Computed values

| formula | symmetry | method | energy of mixing ΔE_mix (reference states: CaSc2O4 and CaIn2O4, both in space group Cmcm) [meV per atom] |
|---|---|---|---|
| Ca2ScIn3O8 | Cm | PBEsol | 10.6 |